{"compound": "Al2InScN4", "space_group": "R-3m, No. 166", "system": "ε_biax = -2.4% in the (0001) plane", "method": "PBEsol on HSE06 bands + SOC", "remark": "doubtful", "hole mobility at 300 K (mean over directions) [cm²/(V s)]": 66.38, "hole mobility at 300 K (normal to the strained plane) [cm²/(V s)]": 47.16}
{"compound": "MgSnN2", "space_group": "I-42d", "system": "+1% uniaxial strain along [100]", "method": "PBEsol on HSE06 bands + SOC", "remark": "doubtful", "hole mobility at 300 K (mean over directions) [cm²/(V s)]": 32.01, "hole mobility at 300 K (along the stress) [cm²/(V s)]": 29.54, "hole mobility at 300 K (across the stress, on average) [cm²/(V s)]": 33.25}
{"compound": "α-molybdenum(IV) telluride", "system": "ε_biax = -2% in the (0001) plane", "method": "PBEsol on HSE06 bands + SOC", "hole mobility at 300 K (mean over directions) [cm²/(V s)]": 173.5, "hole mobility at 300 K (in the strained plane, on average) [cm²/(V s)]": 203.7, "hole mobility at 300 K (normal to the strained plane) [cm²/(V s)]": 113.1}
{"compound": "Ti2Pt2GeSi", "space_group": "P-4m2", "system": "+2.4% biaxial strain in the (001) plane", "method": "PBEsol on HSE06 bands + SOC", "remark": "doubtful: the result may have an error that comes from the set-up or the analysis", "hole mobility at 300 K (mean over directions) [cm²/(V s)]": 101.8, "hole mobility at 300 K (in the strained plane, on average) [cm²/(V s)]": 89.38, "hole mobility at 300 K (normal to the strained plane) [cm²/(V s)]": 126.7}
{"compound": "tetragonal lead(II) titanate", "space_group": "P4mm, No. 99", "system": "ε_biax = +1.5% in the (110) plane", "method": "PBEsol on HSE06 bands + SOC", "hole mobility at 300 K (mean over directions) [cm²/(V s)]": 54.94, "hole mobility at 300 K (in the strained plane, on average) [cm²/(V s)]": 47.84, "hole mobility at 300 K (normal to the strained plane) [cm²/(V s)]": 69.13}
{"compound": "Ga2NP", "space_group": "Pmc2_1, No. 26", "method": "PBEsol on HSE06 bands + SOC", "remark": "doubtful", "hole mobility at 300 K (mean over directions) [cm²/(V s)]": 112.8}
{"compound": "SnTiS4", "space_group": "P-3m1, No. 164", "system": "ε_biax = +2.25% in the (0001) plane", "method": "PBEsol on HSE06 bands + SOC", "remark": "doubtful", "hole mobility at 300 K (mean over directions) [cm²/(V s)]": 19.00, "hole mobility at 300 K (in the strained plane, on average) [cm²/(V s)]": 9.964, "hole mobility at 300 K (normal to the strained plane) [cm²/(V s)]": 37.07}
{"compound": "AlGa3N4", "space_group": "I-42m, No. 121", "system": "under uniaxial strain of -1.5% in the [001] direction", "method": "PBEsol on HSE06 bands + SOC", "remark": "doubtful", "hole mobility at 300 K (mean over directions) [cm²/(V s)]": 58.68, "hole mobility at 300 K (along the stress) [cm²/(V s)]": 63.04, "hole mobility at 300 K (across the stress, on average) [cm²/(V s)]": 56.51}
{"compound": "indium mononitride (InN)", "system": "applied [1-100]–[0001] shear of +3%", "method": "PBEsol on HSE06 bands + SOC", "hole mobility at 300 K (mean over directions) [cm²/(V s)]": 86.31, "experiment": "unstrained InN (wurtzite, P63mc): hole mobility 30 cm²/(V s) (300 K)"}
{"compound": "silicon monophosphide (SiP)", "space_group": "R3m, No. 160", "system": "at 2 gigapascals", "method": "PBEsol on HSE06 bands + SOC", "remark": "doubtful", "hole mobility at 300 K (mean over directions) [cm²/(V s)]": 483.6, "hole mobility at 300 K (along c) [cm²/(V s)]": 964.2}
{"compound": "TiSiC2", "space_group": "P-4m2", "system": "at 1.5 GPa", "method": "PBEsol on HSE06 bands + SOC", "hole mobility at 300 K (mean over directions) [cm²/(V s)]": 216.0, "hole mobility at 300 K (in the basal plane) [cm²/(V s)]": 133.0, "hole mobility at 300 K (along c) [cm²/(V s)]": 382.0}
{"compound": "Ge2Si", "space_group": "I-4m2, No. 119", "system": "applied [001]–[110] shear of +1.5%", "method": "PBEsol on HSE06 bands + SOC", "hole mobility at 300 K (mean over directions) [cm²/(V s)]": 3675}